1. amorphous Ga-Zn oxide (Ga:Zn = 1:1), Ga atom (neighbours O at 1.83, 1.91 and 2.01 Å; nearest metal Ga at 2.72 Å; 1.63 Å from the defect) with the most spin in its sphere at an O vacancy (charge +1; the missing O was bonded to 2 Ga and 1 Zn; nearest metals Ga at 1.6 Å, Ga at 1.8 Å, Zn at 2.5 Å, Ga at 3.0 Å and Zn at 3.3 Å): r2SCAN meta-GGA (remark: not checked against measurements; a learned potential made the glass; this method's Ga and In couplings were 30 to 70% too small in two measured radicals; the isotropic part lacks core polarization; this form is never the stable one in HSE06) isotropic ⁶⁹Ga hyperfine coupling 2112 MHz, principal ⁶⁹Ga hyperfine value (smallest in size) 2051 MHz, principal ⁶⁹Ga hyperfine value (middle in size) 2053 MHz, principal ⁶⁹Ga hyperfine value (largest in size) 2232 MHz
2. amorphous Ga2O3, Ga atom (neighbours O at 1.86, 1.87, 1.97 and 2.01 Å; H at 1.69 Å; nearest metal Ga at 2.94 Å; 1.69 Å from the defect) at an O vacancy holding one H (charge 0; as H on metal; the missing O was bonded to 3 Ga; nearest metals Ga at 1.6 Å, Ga at 2.0 Å, Ga at 2.1 Å, Ga at 3.3 Å and Ga at 3.4 Å): r2SCAN meta-GGA (remark: not checked against measurements; a learned potential made the glass; this method's Ga and In couplings were 30 to 70% too small in two measured radicals; the isotropic part lacks core polarization; this form is never the stable one in HSE06) isotropic ⁶⁹Ga hyperfine coupling 788 MHz, principal ⁶⁹Ga hyperfine value (smallest in size) 758 MHz, principal ⁶⁹Ga hyperfine value (middle in size) 760 MHz, principal ⁶⁹Ga hyperfine value (largest in size) 846 MHz
3. amorphous In-Ga-Zn-O (In:Ga:Zn = 1:3:6), Ga atom (neighbours O at 1.85, 1.86 and 1.86 Å; nearest metal Zn at 2.72 Å; 1.78 Å from the defect) with the most spin in its sphere at an O vacancy (charge +1; the missing O was bonded to 1 Ga and 2 Zn; nearest metals Zn at 1.6 Å, Ga at 1.8 Å, Zn at 2.4 Å, Zn at 2.6 Å and Ga at 2.8 Å): LAK on r²SCAN geometries (remark: not checked against measurements; a learned potential made the glass; the isotropic part lacks core polarization; this form is never the stable one in HSE06) isotropic ⁶⁹Ga hyperfine coupling 1764 MHz, principal ⁶⁹Ga hyperfine value (smallest in size) 1687 MHz, principal ⁶⁹Ga hyperfine value (middle in size) 1688 MHz, principal ⁶⁹Ga hyperfine value (largest in size) 1918 MHz
4. amorphous ternary oxide containing gallium and zinc in a mole ratio of 5 to 1, Ga atom (neighbours O at 1.88, 1.89, 1.89 and 1.90 Å; nearest metal Ga at 2.96 Å; 2.02 Å from the defect) at an O vacancy holding one H (charge 0; as H on metal; the missing O was bonded to 3 Ga; nearest metals Ga at 1.7 Å, Ga at 1.8 Å, Ga at 2.0 Å, Ga at 3.2 Å and Ga at 3.5 Å): HSE06 on r²SCAN geometries (remark: not checked against measurements; a learned potential made the glass; this method's Ga and In couplings were 30 to 70% too small in two measured radicals; the isotropic part lacks core polarization; this form is never the stable one in HSE06) isotropic ⁶⁹Ga hyperfine coupling 522 MHz, principal ⁶⁹Ga hyperfine value (smallest in size) 502 MHz, principal ⁶⁹Ga hyperfine value (middle in size) 504 MHz, principal ⁶⁹Ga hyperfine value (largest in size) 561 MHz
5. amorphous phase of InGaZnO4 (3 K/ps quench), Ga atom (neighbours O at 1.82, 1.85 and 1.90 Å; nearest metal Ga at 3.11 Å; 1.86 Å from the defect) with the most spin in its sphere at an O vacancy (charge +1; the missing O was bonded to 1 Ga and 3 Zn; nearest metals Ga at 1.9 Å, Zn at 2.1 Å, Zn at 2.8 Å, Zn at 3.1 Å and Ga at 3.3 Å): LAK on r²SCAN geometries (remark: not checked against measurements; a learned potential made the glass; it may ionize in a larger cell; the isotropic part lacks core polarization; this form is never the stable one in HSE06) isotropic ⁶⁹Ga hyperfine coupling 2287 MHz, principal ⁶⁹Ga hyperfine value (smallest in size) 2210 MHz, principal ⁶⁹Ga hyperfine value (middle in size) 2212 MHz, principal ⁶⁹Ga hyperfine value (largest in size) 2439 MHz
6. amorphous In-Ga-Zn-O (In:Ga:Zn = 1:1:2), Ga atom (neighbours O at 1.85, 1.88 and 1.90 Å; nearest metal Ga at 3.14 Å; 1.73 Å from the defect) with the most spin in its sphere at an O vacancy (charge +1; the missing O was bonded to 2 Ga and 1 Zn; nearest metals Ga at 1.7 Å, Ga at 2.2 Å, Ga at 3.1 Å, Zn at 3.3 Å and Zn at 3.4 Å): r2SCAN meta-GGA (remark: not checked against measurements; a learned potential made the glass; this method's Ga and In couplings were 30 to 70% too small in two measured radicals; the isotropic part lacks core polarization; this form is never the stable one in HSE06) isotropic ⁶⁹Ga hyperfine coupling 1509 MHz, principal ⁶⁹Ga hyperfine value (smallest in size) 1458 MHz, principal ⁶⁹Ga hyperfine value (middle in size) 1459 MHz, principal ⁶⁹Ga hyperfine value (largest in size) 1610 MHz
7. amorphous ternary oxide containing indium and gallium in a mole ratio of 1 to 5, Ga atom (neighbours O at 1.90, 1.90, 1.97, 1.99 and 2.02 Å; nearest metal Ga at 2.88 Å; 5.86 Å from the defect) at an O vacancy holding one H (charge 0; as H on metal; the missing O was bonded to 3 Ga; nearest metals Ga at 1.7 Å, Ga at 1.9 Å, Ga at 2.2 Å, In at 3.1 Å and Ga at 3.4 Å): r2SCAN meta-GGA (remark: not checked against measurements; a learned potential made the glass; this method's Ga and In couplings were 30 to 70% too small in two measured radicals; the isotropic part lacks core polarization; this form is never the stable one in HSE06) isotropic ⁶⁹Ga hyperfine coupling 171 MHz, principal ⁶⁹Ga hyperfine value (smallest in size) 166 MHz, principal ⁶⁹Ga hyperfine value (middle in size) 167 MHz, principal ⁶⁹Ga hyperfine value (largest in size) 182 MHz
8. amorphous ternary oxide containing gallium and zinc in a mole ratio of 2 to 1, Ga atom (neighbours O at 1.83, 1.88, 2.03 and 2.20 Å; nearest metal Ga at 2.74 Å; 1.86 Å from the defect) at an O vacancy (charge +1; the missing O was bonded to 3 Ga; nearest metals Ga at 1.6 Å, Ga at 1.9 Å, Ga at 2.1 Å, Zn at 3.2 Å and Ga at 3.2 Å): LAK on r²SCAN geometries (remark: not checked against measurements; a learned potential made the glass; the isotropic part lacks core polarization; this form is never the stable one in HSE06) isotropic ⁶⁹Ga hyperfine coupling 1405 MHz, principal ⁶⁹Ga hyperfine value (smallest in size) 1356 MHz, principal ⁶⁹Ga hyperfine value (middle in size) 1361 MHz, principal ⁶⁹Ga hyperfine value (largest in size) 1498 MHz
9. amorphous In-Ga-Zn oxide (In:Ga:Zn = 1:4:1), Ga atom (neighbours O at 1.85, 1.86, 1.86 and 2.00 Å; nearest metal In at 3.15 Å; 2.04 Å from the defect) at an O vacancy (charge +1; the missing O was bonded to 3 Ga; nearest metals Ga at 1.8 Å, Ga at 2.0 Å, Ga at 2.2 Å, Zn at 2.9 Å and Ga at 2.9 Å): r2SCAN meta-GGA (remark: not checked against measurements; a learned potential made the glass; it may ionize in a larger cell; this method's Ga and In couplings were 30 to 70% too small in two measured radicals; the isotropic part lacks core polarization; this form is never the stable one in HSE06) isotropic ⁶⁹Ga hyperfine coupling 166 MHz, principal ⁶⁹Ga hyperfine value (smallest in size) 163 MHz, principal ⁶⁹Ga hyperfine value (middle in size) 163 MHz, principal ⁶⁹Ga hyperfine value (largest in size) 172 MHz
10. amorphous In-Ga-Zn-O (In:Ga:Zn = 1:3:2), Ga atom (neighbours O at 1.87, 1.88 and 1.89 Å; nearest metal Zn at 2.69 Å; 1.77 Å from the defect) with the most spin in its sphere at an O vacancy (charge +1; the missing O was bonded to 2 Ga and 2 Zn; nearest metals Zn at 1.4 Å, Ga at 1.8 Å, Zn at 2.3 Å, Ga at 2.3 Å and Ga at 3.4 Å): LAK on r²SCAN geometries (remark: not checked against measurements; a learned potential made the glass; the isotropic part lacks core polarization; this form is never the stable one in HSE06) isotropic ⁶⁹Ga hyperfine coupling 2381 MHz, principal ⁶⁹Ga hyperfine value (smallest in size) 2302 MHz, principal ⁶⁹Ga hyperfine value (middle in size) 2306 MHz, principal ⁶⁹Ga hyperfine value (largest in size) 2534 MHz